Computed values

Crystal	Space group	Case	Method	Remark	Result
chalcopyrite magnesium silicon nitride	I-42d	uniaxial strain ∥ [001]: +0.8%	HSE06	doubtful: it includes the strain energy of another functional's geometry	energy relative to the unstrained structure 0.757 meV per atom
TiMn2	P63/mmc	-2% biaxial strain in the (0001) plane	SevenNet-0 (machine-learned potential)	-	energy relative to the unstrained structure 7.554 meV per atom; average in-plane stress (tensile positive) -5.030 GPa
HfCd<sub>2</sub>	P6<sub>3</sub>/mmc	biaxially strained by -1% in the (0001) plane	PET-MAD-S 1.6 (machine-learned potential)	-	energy relative to the unstrained structure 2.875 meV per atom; average in-plane stress (tensile positive) -2.310 GPa
MgZnCl<sub>4</sub>	C2/m	+1.6% biaxial (100) strain at constant perpendicular cell length	LDA	doubtful: it includes the strain energy of another functional's geometry	energy relative to the unstrained structure 11.82 meV per atom
t-hafnium oxide	-	biaxially strained by -3.6% in the (001) plane	LDA	-	energy relative to the unstrained structure 58.16 meV per atom; average in-plane stress (tensile positive) -25.69 GPa
CuPt-ordered InGaAs<sub>2</sub>	-	+1% biaxial (0001) strain at constant perpendicular cell length	PBE	-	energy relative to the unstrained structure 2.092 meV per atom; average in-plane stress (tensile positive) 1.228 GPa
hexagonal cadmium sulfide	-	uniaxial strain ∥ [11-20]: +2%	PBEsol	-	energy relative to the unstrained structure 1.424 meV per atom; longitudinal stress in uniaxial tension (+) or compression (−) 0.985 GPa
FeSi-type ruthenium monosilicide	P2<sub>1</sub>3	biaxially strained by +1.5% in the (001) plane	CHGNet 0.3.0 (machine-learned potential)	-	energy relative to the unstrained structure -8.130 meV per atom; average in-plane stress (tensile positive) 0.390 GPa
AgCuIn4	I422	-3% biaxial strain in the (110) plane	PBEsol	doubtful	energy relative to the unstrained structure 12.89 meV per atom
Fe<sub>4</sub>GeSi<sub>3</sub>	R3	biaxially strained by +1% in the (0001) plane	PBEsol	-	energy relative to the unstrained structure 3.141 meV per atom; average in-plane stress (tensile positive) 4.491 GPa
HfTi<sub>2</sub>NbSi<sub>8</sub>	Amm2	+4.5% biaxial (001) strain at constant perpendicular cell length	SevenNet-l3i5 (machine-learned potential)	-	energy relative to the unstrained structure 65.22 meV per atom; average in-plane stress (tensile positive) 13.71 GPa
alpha-CdSO4	Pmn21	+3% biaxial strain in the (001) plane	PBE	-	energy relative to the unstrained structure 7.899 meV per atom; average in-plane stress (tensile positive) 3.123 GPa
ScTaO4	Cmc21	+3% uniaxial strain along [010], other dimensions held	r²SCAN	-	energy relative to the unstrained structure 4.691 meV per atom; longitudinal stress in uniaxial tension (+) or compression (−) 4.659 GPa
In<sub>5</sub>GaAl<sub>2</sub>N<sub>8</sub>	Cm	biaxially strained by -1.2% in the (001) plane	GFN1-xTB (tight binding)	-	energy relative to the unstrained structure 1.899 meV per atom; average in-plane stress (tensile positive) -1.657 GPa
GaSBr	Pmmn	uniaxial strain ∥ [010]: -3.6%	PBE+D3(BJ)	-	energy relative to the unstrained structure 5.794 meV per atom; longitudinal stress in uniaxial tension (+) or compression (−) -2.211 GPa
Ge<sub>2</sub>Bi<sub>2</sub>Te<sub>5</sub>	R3m	+2.25% biaxial (0001) strain at constant perpendicular cell length	rev-vdW-DF2	-	energy relative to the unstrained structure 7.277 meV per atom; average in-plane stress (tensile positive) 1.760 GPa
Mg<sub>2</sub>Zn<sub>3</sub>O<sub>5</sub>	R3m	uniaxial strain ∥ [0001]: -3%	rigid-ion Morse (force field)	-	energy relative to the unstrained structure 5.340 meV per atom; longitudinal stress in uniaxial tension (+) or compression (−) -4.620 GPa
Ti2Sn3S10	C2/m	+1.5% uniaxial strain along [010]	PBE+D3(BJ)	-	energy relative to the unstrained structure 1.734 meV per atom; longitudinal stress in uniaxial tension (+) or compression (−) 1.816 GPa
Cd<sub>4</sub>ZnSeS<sub>4</sub>	Cm	uniaxial strain ∥ [010]: -2.4%	Stillinger-Weber (force field)	-	energy relative to the unstrained structure 4.491 meV per atom; longitudinal stress in uniaxial tension (+) or compression (−) -2.454 GPa
CaCd<sub>2</sub>ZnO<sub>4</sub>	Pm	sheared by +2.4% between the [010] and [001] axes	LDA	-	energy relative to the unstrained structure 0.446 meV per atom; τ<sub>shear</sub> 0.385 GPa
Mg2SnSiN4	I-4	+0.75% biaxial strain in the (100) plane	PBE	-	energy relative to the unstrained structure 0.870 meV per atom; average in-plane stress (tensile positive) 1.560 GPa
Cd<sub>5</sub>HgZn<sub>2</sub>Se<sub>8</sub>	P3m1	uniaxial strain ∥ [0001]: +2%	Stillinger-Weber (force field)	-	energy relative to the unstrained structure 2.596 meV per atom; longitudinal stress in uniaxial tension (+) or compression (−) 1.606 GPa
Sr<sub>2</sub>HfTiO<sub>6</sub>	Amm2	uniaxial strain ∥ [010]: -4.5%	MACE-MPA-0 (machine-learned potential)	-	energy relative to the unstrained structure 20.39 meV per atom; longitudinal stress in uniaxial tension (+) or compression (−) -11.07 GPa
cubic double perovskite BYNO	-	sheared by +3.6% between the [110] and [001] axes	PBEsol	-	energy relative to the unstrained structure 3.959 meV per atom; τ<sub>shear</sub> 2.369 GPa
TiSnS<sub>4</sub>	Pc	biaxially strained by +1.2% in the (001) plane	LDA	-	energy relative to the unstrained structure 1.723 meV per atom; average in-plane stress (tensile positive) 1.211 GPa
In6AlGaS8	Amm2	-1.2% biaxial strain in the (010) plane	PBE	-	energy relative to the unstrained structure 1.316 meV per atom; average in-plane stress (tensile positive) -0.620 GPa
PtFe	R-3m	biaxially strained by -1% in the (0001) plane	MACE-MPA-0 (machine-learned potential)	not the ground state	energy relative to the unstrained structure 2.846 meV per atom; average in-plane stress (tensile positive) -3.305 GPa
CoAgAl2	P4/mmm	+2% uniaxial strain along [001]	MACE-MPA-0 (machine-learned potential)	-	energy relative to the unstrained structure 0.952 meV per atom; longitudinal stress in uniaxial tension (+) or compression (−) 1.074 GPa
Sn<sub>2</sub>GeSi	P3m1	uniaxial strain ∥ [0001]: +2%	PET-OMAD-S (machine-learned potential)	-	energy relative to the unstrained structure 2.822 meV per atom; longitudinal stress in uniaxial tension (+) or compression (−) 1.654 GPa
SnGe<sub>2</sub>Se<sub>3</sub>	P-3m1	biaxially strained by +2% in the (0001) plane	AM05	-	energy relative to the unstrained structure 5.463 meV per atom; average in-plane stress (tensile positive) 1.882 GPa
KNO3 phase IV	Pnma	+3% biaxial strain in the (001) plane	LDA	-	energy relative to the unstrained structure 1.900 meV per atom; average in-plane stress (tensile positive) 0.964 GPa
AgInSTe	I2<sub>1</sub>2<sub>1</sub>2<sub>1</sub>	uniaxial strain ∥ [010]: -2.25%	PBE+D3	-	energy relative to the unstrained structure 1.134 meV per atom; longitudinal stress in uniaxial tension (+) or compression (−) -0.538 GPa